Computed values

the reaction Ru(Me-amd)2(CO)2* → Ru(CH3NC(CH3)NCH2)(Me-amd)(CO)2* + H* on Al-terminated RuAl(100) precovered with 4.3 C2H5 per nm², 1.61 nm² cell, Me-amd: N,N'-dimethylacetamidinate | RPBE//rev-vdW-DF2 | ETS relative to the gas-phase reactant: 4.48 eV
reaction Ti(N(CH3)2)4* → Ti(CH3NCH2)(N(CH3)2)3* + H* on Si-terminated C54-TiSi2(111) precovered with 13.2 H per nm², 1.82 nm² cell | optB88-vdW//rev-vdW-DF2 (remark: the same calculation in rev-vdW-DF2 missed its lab check on clean surfaces' barriers; the layer has a lower arrangement that the search missed; the surface itself rearranges; counts from the reactant's rearranged layer; the search may have missed a lower arrangement of the layer; may include a further rebuilding of the surface; any barrier to entering the layer is left out) | ETS relative to the gas-phase reactant: -0.32 eV
reaction Si2Cl6* → 2 SiCl3* on Si-terminated tetragonal MoSi2(112) precovered with 9.7 O per nm², 1.24 nm² cell | r²SCAN+rVV10//rev-vdW-DF2 (remark: the same calculation in rev-vdW-DF2 missed its lab check on clean surfaces' barriers; the surface itself rearranges; counts from the reactant's rearranged layer; the top may be too high, as its layer is in a higher form than the reactant's; the search may have missed a lower arrangement of the layer; may include a further rebuilding of the surface; a lower path may have been missed; only an estimate, as no saddle converged) | ETS relative to the gas-phase reactant: 1.78 eV
splitting of surface-bound AlCl3 into surface-bound AlCl2 and Cl on the Al/Sc-terminated (111) face of Al3Sc already carrying 16.4 adsorbed aluminum atoms per square nanometer, 1.16 nm² cell | optB88-vdW//rev-vdW-DF2 (remark: the same calculation in rev-vdW-DF2 missed its lab check on clean surfaces' barriers; the surface itself rearranges; further bonds break past the saddle) | ETS relative to the gas-phase reactant: -1.42 eV | transition-state energy relative to that on the clean surface, both referenced to the gas phase: 0.33 eV
reaction chd* → cyclo[CH2CHCHCHCHCH]* + H* on Rh(111) precovered with 1.9 (Cp) per nm², 1.57 nm² cell, chd: 1,3-cyclohexadiene | r²SCAN+rVV10//rev-vdW-DF2 (remark: the same calculation in rev-vdW-DF2 missed its lab check on clean surfaces' barriers; any barrier to entering the layer is left out; the slab's lower magnetic state isn't used) | ETS relative to the gas-phase reactant: -2.23 eV
the reaction IrF6* → IrF5* + F* on Ir(211) precovered with 3.7 Si per nm², 1.09 nm² cell | rev-vdW-DF2 (remark: this method missed its lab check on clean surfaces' barriers; further bonds break past the saddle) | ETS relative to the gas-phase reactant: -4.00 eV
formation of COOH* and H* from HCOOH* on the Ru(0001) slab with Cp preadsorbed at a surface density of 1.3 nm⁻², 1.59 nm² cell | optB88-vdW//rev-vdW-DF2 (remark: the same calculation in rev-vdW-DF2 missed its lab check on clean surfaces' barriers; any barrier to entering the layer is left out) | ETS relative to the gas-phase reactant: -0.50 eV
the reaction MoHCp(CO)3* → MoH(CO)3* + (Cp)* on Mo(110) precovered with 9.1 NH per nm², 1.75 nm² cell | optB88-vdW//rev-vdW-DF2 (remark: the same calculation in rev-vdW-DF2 missed its lab check on clean surfaces' barriers; the layer has a lower arrangement that the search missed; the barrier may be far too high, as the path may not begin at the reactant's lowest pose; only an estimate, as no saddle converged) | ETS relative to the gas-phase reactant: -0.91 eV
the reaction Ni(CO)4* → Ni(CO)3* + CO* on Al/Ni-terminated NiAl(110) precovered with 10.7 H per nm², 0.94 nm² cell | r²SCAN+rVV10//rev-vdW-DF2 (remark: the same calculation in rev-vdW-DF2 missed its lab check on clean surfaces' barriers; the saddle has no imaginary mode on a rigid slab; the layer rearranges into a higher form than its reference, and a lower one may exist; any barrier to entering the layer is left out) | ETS relative to the gas-phase reactant: -0.58 eV
SiH2I2* → SiHI2* + H* on the Si-terminated tetragonal WSi2(112) surface with 9.6 CO/nm² preadsorbed, 1.24 nm² cell | rev-vdW-DF2 (remark: this method missed its lab check on clean surfaces' barriers; the layer has a lower arrangement that the search missed; the surface itself rearranges; counts from the reactant's rearranged layer; the search may have missed a lower arrangement of the layer; may include a further rebuilding of the surface; the layer is metastable; only an estimate, as no saddle converged; the top lies below the separated reactants or products) | ETS relative to the gas-phase reactant: 0.80 eV
SiHCl3* → SiHCl2* + Cl* on Co/Si-terminated CoSi(100) with 8.5 Cl/nm² preadsorbed, 1.17 nm² cell | r²SCAN+rVV10//rev-vdW-DF2 (remark: the same calculation in rev-vdW-DF2 missed its lab check on clean surfaces' barriers; the saddle has no imaginary mode on a rigid slab; the layer rearranges into a higher form than its reference, and a lower one may exist; any barrier to entering the layer is left out; the slab's lower magnetic state isn't used) | ETS relative to the gas-phase reactant: 2.28 eV
the reaction RuO4* → RuO3* + O* on Ru/Si-terminated CsCl-type RuSi(110) precovered with 16.5 Ru per nm², 0.97 nm² cell | RPBE//rev-vdW-DF2 (remark: the surface itself rearranges; the program warned about an electronic state) | ETS relative to the gas-phase reactant: -5.31 eV | transition-state energy relative to that on the clean surface, both referenced to the gas phase: -3.00 eV
NbI5* dissociation into NbI4* and I* on Si-terminated NbSi2(10-12) with 9.8 preadsorbed H atoms per nm², 1.53 nm² cell | r²SCAN+rVV10//rev-vdW-DF2 (remark: the same calculation in rev-vdW-DF2 missed its lab check on clean surfaces' barriers; the surface itself rearranges; the layer rearranges into a higher form than its reference, and a lower one may exist; any barrier to entering the layer is left out) | ETS relative to the gas-phase reactant: -1.98 eV